Simulation summary

The reaction SiH2(NEt2)2 → SiH(NEt2)2* + H* (SiH2(NEt2)2 = bis(diethylamino)silane) at a full inhibitor layer of aniline (bound by aniline → C6H6N* + ½ H2; 1.9 per nm²) on pristine Ru(0001) (1.57 nm² periodic slab, gas held at 10 Pa) was studied in transition-state theory on rev-vdW-DF2//r²SCAN+rVV10 (remark: not checked against measurements; with estimated vibrations), where its activation energy for reaction out of the adsorbed state from the Arrhenius equation at 250 °C equals 0.04 eV, its log10[k(250 °C)/s⁻¹] for the adsorbed precursor state reacting equals 12.7, its log10 of the back-reaction rate constant in s⁻¹ at 250 °C equals 12.0 and its log10 of the reaction probability at 250 °C equals 0.0.